First-principles data

crystal  space group  system  functional  remark  result
(10-11) rhombohedral Zr6Mn7 surface  R-3m  t_film = 4.2 Å  DFT-HSE06  doubtful: it includes the strain energy of another functional's geometry  surface energy 2.08 J/m²
TaW3S4Se4  Pmm2  neutral Se-on-S antisite (next to 1 Ta and 2 W), 24-atom cell, from the pure elements  r²SCAN+D3(BJ)  -  formation energy 0.55 eV
Y2RuCo  -  (110) surface slab, thickness ≈ 7 Å  DFT-PBEsol  -  work function 3.76 eV
trigonal Y2HfN3  P-3m1  Sn substitutional on Hf, substituted fraction x = 1/4  MACE-MPA-0 (machine-learned potential)  -  substitution energy 5.72 eV